{"formula": "hexagonal Ni₂YSrP₂", "sg": "P6₃/mmc, hexagonal", "xc": "r2SCAN", "unscreened plasma energy of free electrons [eV]": 3.66, "least unscreened plasma energy over polarisations [eV]": 0.62, "lowest plasmon [eV]": 15.42, "sunlight absorbed by an opaque piece [%]": 50, "daylight through a 10 nm film [%]": 43, "width of hyperbolic range [eV]": 0.15}
{"formula": "Ba3Ca4Ag4", "sg": "Immm", "xc": "r2SCAN", "states at the Fermi level per eV per atom of its element (Ba 5d)": 1.20, "states at the Fermi level per eV per atom of its element (Ca 3d)": 0.53, "states at the Fermi level per eV per atom of its element (Ag 4d)": 0.028}
{"formula": "GdMoO5", "sg": "P21/c", "xc": "r2SCAN shifted to the HSE06 gap", "refractive index at 589 nm (at 16° from a)": 2.03, "refractive index at 589 nm (along b)": 2.05, "refractive index at 589 nm (at 42° from c)": 2.06}
{"formula": "Ba2In17", "sg": "R-3m", "xc": "r2SCAN", "interband ε2 (0.5 eV)": 206, "interband ε2 (0.75 eV)": 123, "interband ε2 (1 eV)": 77, "interband ε2 (1.25 eV)": 51, "interband ε2 (1.5 eV)": 40, "interband ε2 (2 eV)": 22}